DFT results

[r2SCAN+U] orthorhombic Ca5Mn2O8 (Immm): crystallographic density Dx = 3.64 g/cm^3, ΔE vs. competing phases = 60 meV per atom
[r2SCAN+rVV10] tetragonal CsGe4BSe10 (I-4): crystallographic density Dx = 3.65 g/cm^3, ΔE vs. competing phases = 29 meV per atom, atomization energy per atom = 3.56 eV per atom
[r2SCAN+U] monoclinic MoTeO6 (P21/c): crystallographic density Dx = 5.49 g/cm^3, ΔE vs. competing phases = 13 meV per atom
[r2SCAN+rVV10] orthorhombic KGaSiSe4 (I222): crystallographic density Dx = 3.77 g/cm^3, ΔE vs. competing phases = -31 meV per atom, atomization energy per atom = 3.69 eV per atom